compound & system & theory & remark & result \\
\hline
structurally rearranged OH-functionalized amorphous SiO$_{2}$ surface following OH-to-Cl ligand exchange at 4.1 nm⁻² & reaction OH(surface) + HCl(g) → Cl(surface) + H2O(g), lateral cell area of 1.45 nm² & HSE06//r²SCAN+rVV10 & not checked against measurements; a rebuilt layer, which a real surface needn't reach; one patch of a glass that a learned potential made & average reaction energy from zero to this coverage 0.23 eV; mean energy of reaction for raising the coverage from 2.8 per nm² to this value 0.29 eV \\
initially bare Pt(111), after adsorbing 11.2 Cl per nm² & reaction HCl(g) → Cl(surface) + 1/2 H2(g), 0.80 nm² cell & r²SCAN+rVV10 & this method missed its lab check; a rebuilt layer, which a real surface needn't reach; r2SCAN+rVV10's magnetism here may be an artefact & average reaction energy from zero to this coverage -0.35 eV \\
Ge(100)-p(2×2) + 6.3 Br/nm², adsorbed on the bare buckled-dimer surface & reaction HBr(g) → Br(surface) + 1/2 H2(g), lateral cell area of 1.28 nm² & rev-vdW-DF2//r²SCAN+rVV10 & r2SCAN+rVV10 missed its lab check on metals & average reaction energy from zero to this coverage -1.27 eV \\
rearranged form of amorphous Ta2O5 with OH, after adsorbing 6.3 HF per nm² & reaction HF(g) → HF(surface, split or whole), 1.27 nm² cell & RPBE//r²SCAN+rVV10 & not checked against measurements; a rebuilt layer, which a real surface needn't reach; one patch of a glass that a learned potential made & average reaction energy from zero to this coverage -0.81 eV; mean energy of reaction for raising the coverage from 4.7 per nm² to this value -0.72 eV \\
ruthenium (10$\bar{1}$0) surface, bare before adsorption, with 13.1 × 10¹⁴ O atoms/cm² adsorbed & reaction H2O(g) → O(surface) + H2(g), lateral cell area of 0.92 nm² & RPBE//r²SCAN+rVV10 & r2SCAN+rVV10 missed its lab check; r2SCAN+rVV10's magnetism here may be an artefact & average reaction energy from zero to this coverage 0.47 eV \\
diamond (100) surface, initially bare with (2×1) symmetric dimers, with 23.7 × 10¹⁴ O atoms/cm² adsorbed & reaction H2O(g) → O(surface) + H2(g), lateral cell area of 1.01 nm² & HSE06//r²SCAN+rVV10 & r2SCAN+rVV10 missed its lab check on metals; a rebuilt layer, which a real surface needn't reach; r2SCAN+rVV10's magnetism here may be an artefact & average reaction energy from zero to this coverage 0.17 eV \\
rearranged form of bare β-Ga2O3(010), after adsorbing 5.1 HBr per nm² & reaction HBr(g) → HBr(surface, split or whole), 1.37 nm² cell & HSE06//r²SCAN+rVV10 & not checked against measurements; a rebuilt layer, which a real surface needn't reach & average reaction energy from zero to this coverage -1.96 eV; mean energy of reaction for raising the coverage from 2.9 per nm² to this value -1.40 eV \\
Si0.5Ge0.5(100)-(2×1), with one Cl on each dimer atom, after adsorbing 6.5 O per nm² & reaction O(g) → O(surface), 1.23 nm² cell & rev-vdW-DF2//r²SCAN+rVV10 & r2SCAN+rVV10 missed its lab check on metals; a rebuilt layer, which a real surface needn't reach; one random arrangement of the alloy & average reaction energy from zero to this coverage -6.81 eV \\
HF/hydroxylated m-ZrO$_{2}$($\bar{1}$11), θ(HF) = 3.0 nm⁻², bridging OH before adsorption 4.5 nm⁻² & reaction HF(g) → HF(surface, split or whole), lateral cell area of 1.33 nm² & RPBE//r²SCAN+rVV10 & not checked against measurements; a rebuilt layer, which a real surface needn't reach & average reaction energy from zero to this coverage -1.24 eV; mean energy of reaction for raising the coverage from 1.5 per nm² to this value -1.14 eV \\
initially bare (110) surface of rutile TiO$_{2}$ after exchanging 5.2 oxygen atoms per square nanometer for 2 chlorine atoms apiece & reaction O(surface) + Cl2(g) → 2 Cl(surface) + 1/2 O2(g), lateral cell area of 1.15 nm² & rev-vdW-DF2//r²SCAN+rVV10 & not checked against measurements; a rebuilt layer, which a real surface needn't reach; sensitive to the slab's thickness & average reaction energy from zero to this coverage 0.14 eV \\
α-Al$_{2}$O$_{3}$(0001) (initially bare) after replacement of 5.1 O/nm² with 2 Cl per O & reaction O(surface) + Cl2(g) → 2 Cl(surface) + 1/2 O2(g), lateral cell area of 1.37 nm² & rev-vdW-DF2//r²SCAN+rVV10 & not checked against measurements; a rebuilt layer, which a real surface needn't reach & average reaction energy from zero to this coverage -0.15 eV \\
NH$_{2}$/NH-terminated β-Si$_{3}$N$_{4}$(0001) (6.0/6.0 per nm²) after swapping 2.0 NH$_{2}$ per nm² for Br & reaction NH2(surface) + HBr(g) → Br(surface) + NH3(g), lateral cell area of 1.50 nm² & HSE06//r²SCAN+rVV10 & not checked against measurements & average reaction energy from zero to this coverage -0.39 eV; mean energy of reaction for raising the coverage from 0.7 per nm² to this value -0.40 eV \\
initially bare Ir(111), after adsorbing 1.3 Cl per nm² & reaction HCl(g) → Cl(surface) + 1/2 H2(g), 0.76 nm² cell & RPBE//r²SCAN+rVV10 & r2SCAN+rVV10 missed its lab check & average reaction energy from zero to this coverage -0.34 eV \\
initially bare Al(110), after adsorbing 13.3 S per nm² & reaction H2S(g) → S(surface) + H2(g), 0.90 nm² cell & RPBE//r²SCAN+rVV10 & r2SCAN+rVV10 missed its lab check; a rebuilt layer, which a real surface needn't reach & average reaction energy from zero to this coverage -1.42 eV \\
initially bare Mo(110), after adsorbing 10.7 Br per nm² & reaction HBr(g) → Br(surface) + 1/2 H2(g), 0.84 nm² cell & r²SCAN+rVV10 & this method missed its lab check & average reaction energy from zero to this coverage -1.69 eV \\
silver (111) surface, bare before adsorption, with 6.9 × 10¹⁴ I atoms/cm² adsorbed & reaction HI(g) → I(surface) + 1/2 H2(g), lateral cell area of 0.86 nm² & RPBE//r²SCAN+rVV10 & r2SCAN+rVV10 missed its lab check; a rebuilt layer, which a real surface needn't reach & average reaction energy from zero to this coverage -0.61 eV \\
palladium (110) surface, bare before adsorption, with 18.7 × 10¹⁴ Cl atoms/cm² adsorbed & reaction 1/2 Cl2(g) → Cl(surface), lateral cell area of 0.86 nm² & rev-vdW-DF2//r²SCAN+rVV10 & r2SCAN+rVV10 missed its lab check; a rebuilt layer, which a real surface needn't reach; its electronic state is in doubt; r2SCAN+rVV10's magnetism here may be an artefact & average reaction energy from zero to this coverage -1.17 eV; mean energy of reaction for raising the coverage from 14.0 per nm² to this value -0.79 eV \\
initially bare TiN(100), after replacing 5.6 N per nm² by 3 Cl each & reaction N(surface) + 3/2 Cl2(g) → 3 Cl(surface) + 1/2 N2(g), 0.71 nm² cell & rev-vdW-DF2//r²SCAN+rVV10 & not checked against measurements; a rebuilt layer, which a real surface needn't reach & average reaction energy from zero to this coverage -3.59 eV \\
rearranged bare monoclinic HfO$_{2}$(001) after replacement of 0.9 O/nm² with 2 F each & reaction O(surface) + 2 HF(g) → 2 F(surface) + H2O(g), lateral cell area of 1.05 nm² & rev-vdW-DF2//r²SCAN+rVV10 & not checked against measurements; a rebuilt layer, which a real surface needn't reach & average reaction energy from zero to this coverage -2.86 eV \\
bare NiAl(110) following nitrogen adsorption, 13.0 × 10¹⁴ cm⁻² N added & reaction 1/2 N2(g) → N(surface), lateral cell area of 0.92 nm² & rev-vdW-DF2//r²SCAN+rVV10 & r2SCAN+rVV10 missed its lab check; a rebuilt layer, which a real surface needn't reach & average reaction energy from zero to this coverage -0.58 eV; mean energy of reaction for raising the coverage from 8.7 per nm² to this value -0.99 eV \\
Si(111), with one H on each top Si atom, after adsorbing 3.5 HCl per nm² & reaction HCl(g) → HCl(surface, split or whole), 1.15 nm² cell & (RPA+rSE)@PBEsol//r²SCAN+rVV10 & r2SCAN+rVV10 missed its lab check on metals; a rebuilt layer, which a real surface needn't reach & average reaction energy from zero to this coverage -0.72 eV \\
initially bare wurtzite ZnO(10-10), after replacing 4.5 O per nm² by 2 F each & reaction O(surface) + F2(g) → 2 F(surface) + 1/2 O2(g), 1.34 nm² cell & HSE06//r²SCAN+rVV10 & not checked against measurements & average reaction energy from zero to this coverage -4.64 eV \\
bare InP(110) following fluorine adsorption, 2.7 × 10¹⁴ cm⁻² F added & reaction 1/2 F2(g) → F(surface), lateral cell area of 1.47 nm² & r²SCAN+rVV10 & this method missed its lab check on metals; a rebuilt layer, which a real surface needn't reach & average reaction energy from zero to this coverage -3.45 eV; mean energy of reaction for raising the coverage from 1.4 per nm² to this value -3.79 eV \\
hydroxylated rutile SnO2(110), with 4.7 terminal OH and 4.7 bridging OH per nm², after adsorbing 1.6 HCl per nm² & reaction HCl(g) → HCl(surface, split or whole), lateral cell area of 1.29 nm² & r²SCAN+rVV10 & not checked against measurements; sensitive to the slab's thickness & average reaction energy from zero to this coverage -1.17 eV; mean energy of reaction for raising the coverage from 0.8 per nm² to this value -1.29 eV \\